Simulation summary

NaPO3 [P-1], Ca on Na's site, site 2i at 0.42 0.74 0.7 / r²SCAN with HSE06 band edges (remark: further charges may be stable) / transition level above valence band (+1/-1): 4.85 eV / transition level below conduction band (+1/-1): 2.35 eV
GeSb4S7 [No. 11], missing Sb atom, site 2e at 0.85 0.25 0.45 / r²SCAN+rVV10 with HSE06 band edges (remark: further charges may be stable) / transition level above valence band (+1/-1): 0.52 eV / transition level below conduction band (+1/-1): 1.11 eV / transition level above valence band (-1/-3): 0.54 eV / transition level below conduction band (-1/-3): 1.09 eV